Task: estimate the r2SCAN+rVV10 result for Sn substituting for Al in AgSb2AlTe5 (space group P3m1) (1 in 4).
Answer: DOS near E_F (about ±0.4 eV) 0.227 states/eV per atom

Task: estimate the GGA-PBE result for a Ge dopant on a Si site in Co3NiSi8 (space group No. 139) (6.25% Ge).
Answer: DOS near E_F (about ±0.4 eV) 0.259 states/eV per atom

Q: What does PBE+D3(BJ) give for a neutral Bi-on-Pd antisite in Bi2Pd (space group No. 139) (27-atom cell)?
A: The DOS near E_F (about ±0.4 eV) is 0.436 states/eV per atom.

Q: What does r²SCAN give for W3ReO12 (space group P4/mmm) (remark: doubtful)?
A: The DOS near E_F (about ±0.4 eV) is 0.113 states/eV per atom.